Calculated properties

MgPd₆Cu₅ [Cmmm] by DFT (r2SCAN) => Pd–Cu nearest-neighbor distance 2.56 Å, Mg–Pd nearest-neighbor distance 2.62 Å